Computed values

As measured, SnS (Pnma) has a band gap of 1.1 eV (orthorhombic, approximate). With QSGW, we obtain for orthorhombic SnS (Pnma, No. 62) a computed E_gap of 1.48 eV.
Experimentally, Cr5Ru3 (phase not stated) has a band gap of 0 eV (a metal, no gap). With HSE06 hybrid DFT, we obtain for Cr5Ru3 intermetallic (P4/mmm, No. 123) a computed E_gap of 0.00 eV.
Calculations on SbTeCl (C2/m) with HSE03 yield a computed E_gap of 0.60 eV.
Calculations on ordered In0.75Al0.25P0.5As0.5 (C2, No. 5) with HSE06 hybrid DFT yield a computed E_gap of 1.46 eV.
With LAK, we obtain for Heusler ScPd2In (Fm-3m, No. 225) (on the lattice of TiPd2In) a computed E_gap of 0.00 eV.
Calculations on CdZnSc4O8 (F-43m) (on the lattice of CdZnIn4O8) with HSE06 hybrid DFT yield a computed E_gap of 4.45 eV.
Calculations on magnesium zinc sulfide (MgZn2S3) (I-4m2, No. 119) with B1WC yield a computed E_gap of 3.48 eV.
With HISS, we obtain for Cu2AuIn intermetallic (P4/mmm, No. 123) a computed E_gap of 0.00 eV.